Calculated properties

At the scalar-relativistic PBE0 level, an isolated system of one neutral lithium atom and one neutral boron atom (collision treated classically, repulsive wall only, lowest state found, as a function of relative translational energy) (remark: not checked against measurements) shows a momentum transfer cross-section σmt at a collision energy of 100 eV of 0.727 Å², a momentum transfer cross-section σmt at a collision energy of 300 eV of 0.302 Å², a momentum transfer cross-section σmt at a collision energy of 1000 eV of 0.0865 Å² and a momentum transfer cross-section σmt at a collision energy of 3000 eV of 0.0209 Å².
According to scalar-relativistic r2SCAN, an isolated system of one neutral neon atom and one neutral bromine atom (collision treated classically, repulsive wall only, lowest state found, as a function of relative translational energy) (remark: not checked against measurements) has a momentum transfer cross-section σmt at a collision energy of 100 eV of 2.85 Å², a momentum transfer cross-section σmt at a collision energy of 300 eV of 1.70 Å², a momentum transfer cross-section σmt at a collision energy of 1000 eV of 0.829 Å² and a momentum transfer cross-section σmt at a collision energy of 3000 eV of 0.374 Å².
At the scalar-relativistic PBE0 level, an isolated pair of neutral Ga and Kr atoms (lowest electronic state found, classical scattering by the repulsive part of the potential, by centre-of-mass energy) (remark: not checked against measurements) shows a momentum transfer cross-section σmt at a collision energy of 100 eV of 4.17 Å², a momentum transfer cross-section σmt at a collision energy of 300 eV of 2.50 Å², a momentum transfer cross-section σmt at a collision energy of 1000 eV of 1.39 Å² and a momentum transfer cross-section σmt at a collision energy of 3000 eV of 0.722 Å².
At the scalar-relativistic LDA level, an isolated system of one neutral calcium atom and one neutral thallium atom (collision treated classically, repulsive wall only, lowest state found, as a function of relative translational energy) (remark: not checked against measurements) shows a momentum transfer cross-section σmt at a collision energy of 100 eV of 4.81 Å², a momentum transfer cross-section σmt at a collision energy of 300 eV of 2.92 Å², a momentum transfer cross-section σmt at a collision energy of 1000 eV of 1.58 Å² and a momentum transfer cross-section σmt at a collision energy of 3000 eV of 0.829 Å².
At the scalar-relativistic MP2 level, an isolated system of one neutral phosphorus atom and one neutral nickel atom (collision treated classically, repulsive wall only, lowest state found, as a function of relative translational energy) (remark: not checked against measurements; less sure, as one determinant describes the pair poorly; far from CCSD(T), as second order isn't enough) shows a momentum transfer cross-section σmt at a collision energy of 100 eV of 2.80 Å², a momentum transfer cross-section σmt at a collision energy of 300 eV of 1.75 Å², a momentum transfer cross-section σmt at a collision energy of 1000 eV of 0.895 Å² and a momentum transfer cross-section σmt at a collision energy of 3000 eV of 0.418 Å².
At the scalar-relativistic MP2 level, an isolated system of one neutral nitrogen atom and one neutral sulfur atom (collision treated classically, repulsive wall only, lowest state found, as a function of relative translational energy) (remark: not checked against measurements) shows a momentum transfer cross-section σmt at a collision energy of 100 eV of 2.00 Å², a momentum transfer cross-section σmt at a collision energy of 300 eV of 1.10 Å², a momentum transfer cross-section σmt at a collision energy of 1000 eV of 0.446 Å² and a momentum transfer cross-section σmt at a collision energy of 3000 eV of 0.174 Å².
According to scalar-relativistic Hartree-Fock, an isolated system of one neutral germanium atom and one neutral mercury atom (collision treated classically, repulsive wall only, lowest state found, as a function of relative translational energy) (remark: not checked against measurements) has a momentum transfer cross-section σmt at a collision energy of 100 eV of 4.88 Å², a momentum transfer cross-section σmt at a collision energy of 300 eV of 3.18 Å², a momentum transfer cross-section σmt at a collision energy of 1000 eV of 1.79 Å² and a momentum transfer cross-section σmt at a collision energy of 3000 eV of 0.988 Å².
At the scalar-relativistic Hartree-Fock level, an isolated pair of neutral F and Ru atoms (lowest electronic state found, classical scattering by the repulsive part of the potential, by centre-of-mass energy) (remark: not checked against measurements) shows a momentum transfer cross-section σmt at a collision energy of 100 eV of 2.76 Å², a momentum transfer cross-section σmt at a collision energy of 300 eV of 1.64 Å², a momentum transfer cross-section σmt at a collision energy of 1000 eV of 0.860 Å² and a momentum transfer cross-section σmt at a collision energy of 3000 eV of 0.399 Å².
At the scalar-relativistic ωB97M-V level, an isolated system of one neutral arsenic atom and one neutral lutetium atom (collision treated classically, repulsive wall only, lowest state found, as a function of relative translational energy) (remark: not checked against measurements) shows a momentum transfer cross-section σmt at a collision energy of 100 eV of 4.65 Å², a momentum transfer cross-section σmt at a collision energy of 300 eV of 2.97 Å², a momentum transfer cross-section σmt at a collision energy of 1000 eV of 1.67 Å² and a momentum transfer cross-section σmt at a collision energy of 3000 eV of 0.937 Å².
According to scalar-relativistic CCSD(T), an isolated system of one neutral manganese atom and one neutral silver atom (collision treated classically, repulsive wall only, lowest state found, as a function of relative translational energy) (remark: not checked against measurements) has a momentum transfer cross-section σmt at a collision energy of 100 eV of 4.13 Å², a momentum transfer cross-section σmt at a collision energy of 300 eV of 2.52 Å², a momentum transfer cross-section σmt at a collision energy of 1000 eV of 1.39 Å² and a momentum transfer cross-section σmt at a collision energy of 3000 eV of 0.745 Å².
At the scalar-relativistic r2SCAN level, an isolated system of one neutral sodium atom and one neutral tellurium atom (collision treated classically, repulsive wall only, lowest state found, as a function of relative translational energy) (remark: not checked against measurements; the basis may hold a barely bound electron too tightly) shows a momentum transfer cross-section σmt at a collision energy of 3000 eV of 0.514 Å².
At the scalar-relativistic PBE0 level, an isolated system of one neutral boron atom and one neutral platinum atom (collision treated classically, repulsive wall only, lowest state found, as a function of relative translational energy) (remark: not checked against measurements) shows a momentum transfer cross-section σmt at a collision energy of 100 eV of 2.52 Å², a momentum transfer cross-section σmt at a collision energy of 300 eV of 1.53 Å², a momentum transfer cross-section σmt at a collision energy of 1000 eV of 0.742 Å² and a momentum transfer cross-section σmt at a collision energy of 3000 eV of 0.339 Å².
At the scalar-relativistic Hartree-Fock level, an isolated system of one neutral argon atom and one neutral antimony atom (collision treated classically, repulsive wall only, lowest state found, as a function of relative translational energy) (remark: not checked against measurements) shows a momentum transfer cross-section σmt at a collision energy of 100 eV of 4.80 Å², a momentum transfer cross-section σmt at a collision energy of 300 eV of 2.78 Å², a momentum transfer cross-section σmt at a collision energy of 1000 eV of 1.41 Å² and a momentum transfer cross-section σmt at a collision energy of 3000 eV of 0.684 Å².
At the scalar-relativistic CCSD(T) level, an isolated system of one neutral magnesium atom and one neutral aluminum atom (collision treated classically, repulsive wall only, lowest state found, as a function of relative translational energy) (remark: not checked against measurements) shows a momentum transfer cross-section σmt at a collision energy of 100 eV of 2.46 Å², a momentum transfer cross-section σmt at a collision energy of 300 eV of 1.36 Å², a momentum transfer cross-section σmt at a collision energy of 1000 eV of 0.569 Å² and a momentum transfer cross-section σmt at a collision energy of 3000 eV of 0.225 Å².
At the scalar-relativistic LDA level, an isolated system of one neutral beryllium atom and one neutral scandium atom (collision treated classically, repulsive wall only, lowest state found, as a function of relative translational energy) (remark: not checked against measurements) shows a momentum transfer cross-section σmt at a collision energy of 100 eV of 1.82 Å², a momentum transfer cross-section σmt at a collision energy of 300 eV of 0.904 Å², a momentum transfer cross-section σmt at a collision energy of 1000 eV of 0.355 Å² and a momentum transfer cross-section σmt at a collision energy of 3000 eV of 0.131 Å².
At the scalar-relativistic Hartree-Fock level, an isolated system of one neutral fluorine atom and one neutral niobium atom (collision treated classically, repulsive wall only, lowest state found, as a function of relative translational energy) (remark: not checked against measurements) shows a momentum transfer cross-section σmt at a collision energy of 100 eV of 2.72 Å², a momentum transfer cross-section σmt at a collision energy of 300 eV of 1.66 Å², a momentum transfer cross-section σmt at a collision energy of 1000 eV of 0.849 Å² and a momentum transfer cross-section σmt at a collision energy of 3000 eV of 0.384 Å².
At the scalar-relativistic r2SCAN level, an isolated system of one neutral argon atom and one neutral potassium atom (collision treated classically, repulsive wall only, lowest state found, as a function of relative translational energy) (remark: not checked against measurements) shows a momentum transfer cross-section σmt at a collision energy of 100 eV of 3.79 Å², a momentum transfer cross-section σmt at a collision energy of 300 eV of 2.07 Å², a momentum transfer cross-section σmt at a collision energy of 1000 eV of 0.917 Å² and a momentum transfer cross-section σmt at a collision energy of 3000 eV of 0.395 Å².
At the scalar-relativistic CCSD(T) level, an isolated system of one neutral chromium atom and one neutral silver atom (collision treated classically, repulsive wall only, lowest state found, as a function of relative translational energy) (remark: not checked against measurements; less sure, as one determinant describes the pair poorly) shows a momentum transfer cross-section σmt at a collision energy of 100 eV of 4.09 Å², a momentum transfer cross-section σmt at a collision energy of 300 eV of 2.51 Å², a momentum transfer cross-section σmt at a collision energy of 1000 eV of 1.39 Å² and a momentum transfer cross-section σmt at a collision energy of 3000 eV of 0.733 Å².
According to scalar-relativistic MP2, an isolated pair of neutral H and Ca atoms (lowest electronic state found, classical scattering by the repulsive part of the potential, by centre-of-mass energy) (remark: not checked against measurements; less sure, as one determinant describes the pair poorly) has a momentum transfer cross-section σmt at a collision energy of 100 eV of 0.841 Å², a momentum transfer cross-section σmt at a collision energy of 300 eV of 0.353 Å², a momentum transfer cross-section σmt at a collision energy of 1000 eV of 0.102 Å² and a momentum transfer cross-section σmt at a collision energy of 3000 eV of 0.0267 Å².
According to scalar-relativistic PBE0, an isolated system of one neutral carbon atom and one neutral bromine atom (collision treated classically, repulsive wall only, lowest state found, as a function of relative translational energy) (remark: not checked against measurements) has a momentum transfer cross-section σmt at a collision energy of 100 eV of 2.46 Å², a momentum transfer cross-section σmt at a collision energy of 300 eV of 1.37 Å², a momentum transfer cross-section σmt at a collision energy of 1000 eV of 0.612 Å² and a momentum transfer cross-section σmt at a collision energy of 3000 eV of 0.258 Å².
At the scalar-relativistic CCSD(T) level, an isolated pair of neutral Mn and Pb atoms (lowest electronic state found, classical scattering by the repulsive part of the potential, by centre-of-mass energy) (remark: not checked against measurements) shows a momentum transfer cross-section σmt at a collision energy of 100 eV of 4.95 Å² and a momentum transfer cross-section σmt at a collision energy of 300 eV of 3.05 Å².
According to scalar-relativistic r2SCAN, an isolated system of one neutral aluminum atom and one neutral iron atom (collision treated classically, repulsive wall only, lowest state found, as a function of relative translational energy) (remark: not checked against measurements) has a momentum transfer cross-section σmt at a collision energy of 100 eV of 2.87 Å², a momentum transfer cross-section σmt at a collision energy of 300 eV of 1.70 Å², a momentum transfer cross-section σmt at a collision energy of 1000 eV of 0.799 Å² and a momentum transfer cross-section σmt at a collision energy of 3000 eV of 0.364 Å².
At the scalar-relativistic MP2 level, an isolated system of one neutral potassium atom and one neutral lead atom (collision treated classically, repulsive wall only, lowest state found, as a function of relative translational energy) (remark: not checked against measurements; less sure, as one determinant describes the pair poorly) shows a momentum transfer cross-section σmt at a collision energy of 3000 eV of 0.823 Å².
According to scalar-relativistic MP2, an isolated pair of neutral Be and Se atoms (lowest electronic state found, classical scattering by the repulsive part of the potential, by centre-of-mass energy) (remark: not checked against measurements) has a momentum transfer cross-section σmt at a collision energy of 100 eV of 2.04 Å², a momentum transfer cross-section σmt at a collision energy of 300 eV of 1.05 Å², a momentum transfer cross-section σmt at a collision energy of 1000 eV of 0.457 Å² and a momentum transfer cross-section σmt at a collision energy of 3000 eV of 0.174 Å².
At the scalar-relativistic CCSD(T) level, an isolated pair of neutral Ti and Ag atoms (lowest electronic state found, classical scattering by the repulsive part of the potential, by centre-of-mass energy) (remark: not checked against measurements; less sure, as one determinant describes the pair poorly) shows a momentum transfer cross-section σmt at a collision energy of 100 eV of 4.04 Å², a momentum transfer cross-section σmt at a collision energy of 300 eV of 2.50 Å², a momentum transfer cross-section σmt at a collision energy of 1000 eV of 1.38 Å² and a momentum transfer cross-section σmt at a collision energy of 3000 eV of 0.710 Å².
At the scalar-relativistic PBE0 level, an isolated system of one neutral titanium atom and one neutral krypton atom (collision treated classically, repulsive wall only, lowest state found, as a function of relative translational energy) (remark: not checked against measurements) shows a momentum transfer cross-section σmt at a collision energy of 100 eV of 4.21 Å², a momentum transfer cross-section σmt at a collision energy of 300 eV of 2.49 Å², a momentum transfer cross-section σmt at a collision energy of 1000 eV of 1.24 Å² and a momentum transfer cross-section σmt at a collision energy of 3000 eV of 0.605 Å².
At the scalar-relativistic Hartree-Fock level, an isolated system of one neutral magnesium atom and one neutral bismuth atom (collision treated classically, repulsive wall only, lowest state found, as a function of relative translational energy) (remark: not checked against measurements) shows a momentum transfer cross-section σmt at a collision energy of 100 eV of 4.22 Å², a momentum transfer cross-section σmt at a collision energy of 300 eV of 2.55 Å², a momentum transfer cross-section σmt at a collision energy of 1000 eV of 1.31 Å² and a momentum transfer cross-section σmt at a collision energy of 3000 eV of 0.646 Å².
According to scalar-relativistic PBE0, an isolated system of one neutral sodium atom and one neutral lead atom (collision treated classically, repulsive wall only, lowest state found, as a function of relative translational energy) (remark: not checked against measurements) has a momentum transfer cross-section σmt at a collision energy of 100 eV of 3.97 Å², a momentum transfer cross-section σmt at a collision energy of 300 eV of 2.40 Å², a momentum transfer cross-section σmt at a collision energy of 1000 eV of 1.22 Å² and a momentum transfer cross-section σmt at a collision energy of 3000 eV of 0.605 Å².
At the scalar-relativistic PBE0 level, an isolated system of one neutral chlorine atom and one neutral tantalum atom (collision treated classically, repulsive wall only, lowest state found, as a function of relative translational energy) (remark: not checked against measurements) shows a momentum transfer cross-section σmt at a collision energy of 100 eV of 4.14 Å², a momentum transfer cross-section σmt at a collision energy of 300 eV of 2.55 Å², a momentum transfer cross-section σmt at a collision energy of 1000 eV of 1.35 Å² and a momentum transfer cross-section σmt at a collision energy of 3000 eV of 0.698 Å².
According to scalar-relativistic r2SCAN, a pair of neutral Ne atoms in vacuum (collision treated classically, repulsive wall only, lowest state found, as a function of relative translational energy) (remark: this method missed its lab check on noble gases' repulsion below 80 eV) has a momentum transfer cross-section σmt at a collision energy of 100 eV of 2.05 Å², a momentum transfer cross-section σmt at a collision energy of 300 eV of 0.955 Å², a momentum transfer cross-section σmt at a collision energy of 1000 eV of 0.412 Å² and a momentum transfer cross-section σmt at a collision energy of 3000 eV of 0.158 Å².
According to scalar-relativistic r2SCAN, an isolated system of one neutral zinc atom and one neutral thallium atom (collision treated classically, repulsive wall only, lowest state found, as a function of relative translational energy) (remark: not checked against measurements) has a momentum transfer cross-section σmt at a collision energy of 100 eV of 4.80 Å², a momentum transfer cross-section σmt at a collision energy of 300 eV of 3.10 Å², a momentum transfer cross-section σmt at a collision energy of 1000 eV of 1.74 Å² and a momentum transfer cross-section σmt at a collision energy of 3000 eV of 0.966 Å².
At the scalar-relativistic MP2 level, an isolated pair of neutral He and Al atoms (lowest electronic state found, classical scattering by the repulsive part of the potential, by centre-of-mass energy) (remark: not checked against measurements) shows a momentum transfer cross-section σmt at a collision energy of 100 eV of 1.11 Å², a momentum transfer cross-section σmt at a collision energy of 300 eV of 0.451 Å², a momentum transfer cross-section σmt at a collision energy of 1000 eV of 0.133 Å² and a momentum transfer cross-section σmt at a collision energy of 3000 eV of 0.0380 Å².